crystal, space group, method, remark, La2PbSnO6–Bi2PbSnO6 mixing energy (R3 endmembers as reference) [meV per atom]
LaBiPbSnO6, R3, vdW-DF, doubtful: the cell and its end members may not have kept one structure, 7.705